Calculated properties

* V2RhSbO6 [P1]: r²SCAN maximum site-projected spin moment 1.880 μB